Calculated properties

Compound  Space group  Case  Functional  Remark  Substitution energy [eV]
pyrite-type PbO2  Pa-3  In substituting for Pb, 1 in 8  LDA  doubtful: the pseudopotential, basis or grid may have caused an error  -0.11
Al4Pt3IrY2  No. 115  Ga_Al center (site 1 of 3), 1 out of 16  HSE06  -  0.40
stannite CZTS  -  Bi_S center, 1 out of 16  r²SCAN+rVV10  -  2.52
D022 Pd3Ta  No. 139  Be_Pd center (site 2 of 2), 1 out of 27  PBEsol  -  0.95
ordered Mg0.75Hg0.25S  No. 215  Bi_Mg center, 1 out of 12  SCAN+rVV10  doubtful: it includes the strain energy of another functional's geometry  4.87
V2TaGe6  No. 21  Mo_V center, 1 out of 8  PET-MAD-S 1.6 (machine-learned potential)  -  0.14
Al2Cu3CoHf2  No. 156  Cd_Cu center (next to 3 Al, 3 Co, 1 Cu and 4 Hf), 1 out of 12  LDA  doubtful: it includes the strain energy of another functional's geometry  1.13
Sr2Zn2P3  P-1  As substituting for P (4-fold site), 1 in 12  PBEsol  -  0.15